Calculated properties

amorphous HfO2 with 6.7 OH per nm², tetrakis(dimethylamido)hafnium adsorbed on a full inhibitor layer of 3-hexyne (bound by hexyne + H* → C6H11*; 2.5 per nm²), less one molecule per cell,, 1.19 nm² cell by transition-state theory on ωB97M-V//r2SCAN+rVV10 (remark: not checked against measurements; one patch of a glass that a learned potential made; with estimated vibrations) => kB T² d ln k_des/dT for molecular desorption at 250 °C 1.07 eV, lg(k_des/s⁻¹), molecular desorption, T = 150 °C 6.3, lg(k_des/s⁻¹), molecular desorption, T = 250 °C 8.8, lg(k_des/s⁻¹), molecular desorption, T = 350 °C 10.4
gas-phase EI fragmentation CF3CH2CHF2 + e⁻ → [CHF2CH2CF2]⁺ + F + 2e⁻, parent molecule: 1,1,1,3,3-pentafluoropropane by CCSD(T)//ωB97X-D3(BJ) => 0 K thermochemical limit for the reaction 13.42 eV
hexagonal Ti2P in P-62m by RPBE//rev-vdW-DF2 (remark: not checked against measurements) => ΔGf(200 °C) in the harmonic approximation, relative to solid Ti and black P -1.028 eV atom⁻¹, ΔGf(300 °C) in the harmonic approximation, relative to solid Ti and black P -1.024 eV atom⁻¹, ΔGf(400 °C) in the harmonic approximation, relative to solid Ti and black P -1.019 eV atom⁻¹
free-standing SnO2(100) (α-PbO2-type parent phase, Pbcn, No. 60, thickness of 10 cation layers), indexed on a 4.7 × 5.7 × 5.2 Å cell, bare by one-shot HSE06 on r2SCAN+rVV10 orbitals and geometries (remark: not checked against measurements; the k-mesh can miss a band edge) => ionisation energy (mean of both faces) 9.13 eV
reaction Ru(EtCp)(dmpd)* → Ru(EtCp)* + dmpd* on Ru(0001) precovered with 1.3 dmpd per nm², 1.59 nm² cell, dmpd: 2,4-dimethylpentadienyl by RPBE//rev-vdW-DF2 (remark: only an estimate, as no saddle converged; it binds differently on the clean surface; the clean surface's value is doubtful) => ΔEa,app (covered − clean), with gas-phase reference states 1.55 eV
otherwise H-passivated Si(001)-2×1 surface, reaction SiCl4(g) → SiCl3* + Cl* (dissociative adsorption) at the two atoms of one dimer (bare Si and bare Si), 2.36 nm² cell by transition-state theory on HSE06-D3(BJ)//r2SCAN+rVV10 with a ωB97M-V cluster correction (remark: r2SCAN+rVV10 missed its lab check on barriers) => log10(k/s⁻¹) from the adsorbed state at 800 °C 10.3, log10(k/s⁻¹) from the adsorbed state at 1000 °C 10.6
amorphous SiO2 with 4.1 OH per nm², band of the umbrella of CH3 bonded to N (2 modes per cell) at the reacting site after the step O-H* + O-Hf(C5H5)(NMe2)2* → (O)2Hf(C5H5)(NMe2)* + HNMe2 (earlier: HfCp(NMe2)3 binds at O-H and loses NMe2 as HNMe2), 1.5 nm² cell by r2SCAN+rVV10 (remark: such values missed their lab check in r2SCAN+rVV10; one small patch, and a learned potential made the glass; the product may have lower forms) => ω_harm (intensity-weighted mean) 1451 cm-1
amorphous Al2O3 with 7.2 OH per nm², MoCl5 adsorbed on a full inhibitor layer of ethanol (bound by EtOH + OH* → C2H5O* + H2O; 5.4 per nm²), less one molecule per cell,, 1.11 nm² cell by optB88-vdW//r2SCAN+rVV10 (remark: not checked against measurements; one patch of a glass that a learned potential made; the slab has a lower form) => molecular E_ads, negative for exothermic adsorption -1.10 eV